First-principles data

According to r²SCAN, O at a vacancy trap site in hexagonal Hf in #194 (O next to 5 Hf) has an energy quantum of the softest of the three localised oxygen vibrations with the host held fixed of 47 meV, a second-lowest of the three local vibrational mode energies of O (host atoms fixed) of 53 meV and a highest vibrational mode energy ħω of O (host atoms fixed) of 53 meV. According to transition-state theory on optB88-vdW//r2SCAN+rVV10, the reaction Ru(tmm)(CO)3 → Ru(tmm)(CO)2* + CO* (Ru(tmm)(CO)3 = tricarbonyl(trimethylenemethane)ruthenium) at a full inhibitor layer of hexanethiol (bound by HexSH → C6H13S* + ½ H2; 5.6 per nm²), less one molecule per cell, on clean TiN(100) surface (1.78 nm² cell, gas at 10 Pa) (remark: not checked against measurements; a higher saddle may lie on the way; from a constrained structure, not a true saddle; its electronic state is in doubt; the product can fall back, so it assumes a further step that takes 1 s; with estimated vibrations) has a log10 of net reaction events per site per second at 150 °C, disregarding competing reactions of -30.9, a log10 of net reaction events per site per second at 250 °C, disregarding competing reactions of -27.6 and a log10 of net reaction events per site per second at 350 °C, disregarding competing reactions of -25.3. At the B2GP-PLYP-D3(BJ)//ωB97X-D3(BJ) level, dissociative electron attachment to gas-phase AlClI yielding AlI⁻ + Cl (remark: not checked against measurements) shows a thermochemical threshold Eth(0 K) of 2.65 eV. At the HSE06 level, a nearest-neighbor Va_{O}–Va_{O} pair in cubic Y2O3 (in its lowest form at each charge) (remark: not checked against measurements) shows a trace of the relaxation volume tensor for q = -1, EF at the VBM of 4.3 Å^3 and a V_rel (q = -1, EF = CBM) of -0.3 Å^3. At the r2SCAN+rVV10 level, the reaction Hf-O + H2O → Hf-OH + H-O of one molecule with one Hf-O bond in amorphous HfSiO4 (at one 2.24 Å bond picked as typical, with the attacked Hf bonded to 6 O, and the leaving O to 1 Si and 2 Hf at angles of 104° and 127° to the bond) (remark: barely checked against measurements; a learned potential made the glass; other bonds change too; probably about 0.2 eV too low, to judge by coupled cluster on molecules; the search is unsure in glasses with a metal; the attacked bond doesn't fully break) shows an E(TS) − E(free molecule) − E(empty glass) of 0.25 eV. At the r2SCAN with semicore states level, an O atom (bonded to 1 In, 1 Ga and 1 Zn at 1.81 to 2.09 Å) in amorphous InGaZnO4 with a low mass density of 4.75 g cm⁻³ (defect-free, quenched sample 6) (remark: such values missed their lab check; a learned potential made the glass) shows an electric quadrupole coupling constant C_Q of the O-17 nucleus of 4.51 MHz. At the r2SCAN+rVV10 level, the reaction PH2C(CH3)3(g) → PHC(CH3)3* + H* (dissociative adsorption) at two bonded surface atoms (bare Ge and bare Ge) on otherwise H-passivated Ge(110) surface (1.36 nm² cell) shows a difference in zero-point energy between the transition state and the adsorbed state of -0.12 eV, a ΔZPE of the transition state relative to the separated reactants of -0.08 eV, a ΔE_ZPE of adsorption, prior to reaction of 0.04 eV and a ZPE correction to the reaction energy, separated reactants → product of -0.01 eV. At the PBEsol level, a C vacancy in a stack of monoclinic HfO2(001) between Ti3AlC(001) electrodes (2.0 Å inside the electrode from interface 1, at a site bonded to 6 Ti, 7.5×10¹³ per cm²) (remark: one site in one model; not checked against measurements) shows a formation energy at the electrode's Fermi level (against graphite) of 2.25 eV. According to HSE06, a nearest-neighbor S_{Si}–B_{Si} pair in Si (charge 0, spin 1/2, about C3v symmetry, nucleus: B with 3 Si at 2.02 Å, part of the defect and with the most spin) (remark: probably depends on the cell's size) has a ¹¹B quadrupolar coupling constant CQ of 3.17 MHz, an asymmetry parameter η of 0.00, a Voronoi atomic spin population ρ of 0.291 electrons, a site-projected net spin of s character (PAW sphere) of 0.011 electrons and an atomic p spin population ρp (PAW sphere) of 0.118 electrons. At the binary-encounter-Bethe (BEB) theory on Hartree-Fock orbitals with an ωB97M-V threshold level, gaseous HfF(NMe2)3 (name: tris(dimethylamido)fluorohafnium) (remark: not checked against measurements; Hartree-Fock's electronic state may differ from DFT's) shows a peak electron-impact TICS of 27.4 Å² and an electron kinetic energy at the ionisation cross-section peak (E_peak) of 80 eV. At the ωB97M-V//ωB97X-D3(BJ) level, the gas-phase dissociative electron attachment e⁻ + GeCl3(OiPr) → GeCl2(OiPr)⁻ + Cl (remark: not checked against measurements) shows a thermochemical threshold Eth(0 K) of 0.28 eV. At the ωB97M-V//ωB97X-D3(BJ) level, the gas-phase dissociative ionization e⁻ + InMe2(OH) → InMe(OH)⁺ + CH3 + 2 e⁻ (remark: not checked against measurements) shows a thermochemical threshold Eth(0 K) of 9.32 eV. According to rev-vdW-DF2, CH3C(CH3)NCCHN on Co/Si-terminated CoSi(100) has a minimum bond length from adsorbed-species carbon to surface cobalt of 1.99 angstrom, a minimum bond length from adsorbed-species nitrogen to surface silicon of 1.78 angstrom, a minimum bond length from adsorbed-species nitrogen to surface cobalt of 2.03 angstrom, a minimum bond length from adsorbed-species carbon to surface silicon of 2.30 angstrom, a max. C-C bond length (adsorbate) of 1.51 angstrom and a max. C-N bond length (adsorbate) of 1.47 angstrom. According to CCSD(T)//ωB97X-D3(BJ), electron-impact cracking of TaOI2 gas to TaI2⁺ + O + 2e⁻ (remark: not checked against measurements) has a thermochemical threshold Eth(0 K) of 15.57 eV. At the r²SCAN level, interstitial O in monoclinic HfO2 in P21/c (net spin 0 μB at charge 0 and 1 μB at charge -1) (remark: one charge is never the lowest (negative U)) shows a total mass-weighted distortion ΔQ (0/-1) of 6.80 amu^½ Å and a largest shift in atomic position between the relaxed 0 and -1 charge states of 1.00 angstrom. At the r2SCAN-D4//ωB97X-D3(BJ) level, the gas-phase electron-impact dissociative ionization Sn(CF3) + e⁻ → CF3⁺ + Sn + 2e⁻ (remark: not checked against measurements; an atom's spin-orbit lowering may be too small) shows a thermochemical threshold Eth(0 K) of 11.28 eV. According to r²SCAN, the C11b MoSi2(110) / 4 atomic planes of rock-salt TiN(001) / C11b MoSi2(110) junction (listed from the bottom up, matched at 6:12:6 surface cells, strained by up to 2.5%, each crystal's close-packed rows turned from the last one's by 3° then 3°) (remark: an idealized interface) has an interlayer distance between TiN and the upper MoSi2 of 2.56 angstrom, a shortest interfacial N-Si distance, TiN to top MoSi2 of 2.64 angstrom, a shortest interfacial N-Mo distance, TiN to top MoSi2 of 2.35 angstrom, a shortest interfacial Ti-Si distance, TiN to top MoSi2 of 2.55 angstrom and a shortest interfacial Ti-Mo distance, TiN to top MoSi2 of 2.78 angstrom. According to RPBE//rev-vdW-DF2, an adlayer of iPr-amd on Al-terminated θ-CuAl2(001) (1.83 nm² cell, iPr-amd: N,N'-diisopropylacetamidinate) (remark: not checked against measurements; the surface itself rearranges; at best metastable in rev-vdW-DF2; may be far too high, as forms that rebuild the surface were set aside) has a coverage-dependent average formation energy per adsorbate, θ = 2.7 nm⁻², relative to CH4, NH3 and H2 in the gas phase of 10.71 eV. According to r2SCAN+rVV10, tricarbonyl(trimethylenemethane)ruthenium adsorbed on a full inhibitor layer of butylphosphonic acid (bound by BuPO3H2 → PC4H10O3* + ½ H2; 5.9 per nm²) on bare Mo(110) slab (1.54 nm² cell) (remark: not checked against measurements) has an adsorption energy of the intact molecule, negative when bound of -0.37 eV. According to r2SCAN+rVV10, an unsupported w-AlN(11-20) film (P6_3mc, 16 cation layers) (bare) (remark: not checked against measurements) has a separation of cation layers 1 and 2 (layer 1 outermost, mean of the two faces) of 1.318 angstrom, a separation of cation layers 2 and 3 (layer 1 outermost, mean of the two faces) of 1.611 angstrom, a separation of cation layers 3 and 4 (layer 1 outermost, mean of the two faces) of 1.536 angstrom, a separation of cation layers 4 and 5 (layer 1 outermost, mean of the two faces) of 1.556 angstrom, a separation of cation layers 5 and 6 (layer 1 outermost, mean of the two faces) of 1.550 angstrom and a separation of cation layers 6 and 7 (layer 1 outermost, mean of the two faces) of 1.552 angstrom. At the r2SCAN+rVV10 level, tricarbonyl(trimethylenemethane)ruthenium adsorbed on a full inhibitor layer of butylphosphonic acid (bound by BuPO3H2 → PC4H10O3* + ½ H2; 5.7 per nm²), less one molecule per cell, on bare Ru(0001) (1.57 nm² cell) (remark: not checked against measurements; the reference layer relaxed to a lower form) shows an adsorption energy of the intact molecule, negative when bound of -0.49 eV. At the TASK level, interstitial hydrogen near the SiO2/Si(110) heterointerface (7.5 Å into the Si from interface 2, bonded to 2 Si at charge +1, bonded to 1 Si at charge -1) (remark: one site in one model; the same calculation in HSE06 missed its lab check) shows a +1/-1 CTL with respect to the VBM of Si of 0.62 eV. According to r²SCAN, wurtzite GaN doped with 8.33% Gd on the cation sites ((0001) film at -2% biaxial strain, one quasi-random Ga44Gd4N48 cell) (remark: not checked against measurements) has a longitudinal wave velocity along the c axis at constant electric displacement of 7.54 km/s. According to r2SCAN+rVV10, a free-standing HfO2 slab (parent phase: monoclinic P21/c, orientation: (-111), cation layers: 6) (bare, doped with 1 Ti for Hf per 44 Å² cell, dopants in the outermost cation layer) (remark: not checked against measurements) has a mean CN_eff(Ti) of 3.1, an average Ti bond length of 1.834 angstrom, a mean net atomic charge of Ti from Bader analysis of 2.26 e and an average bond vector change in regions remote from the dopants of 0.00 angstrom.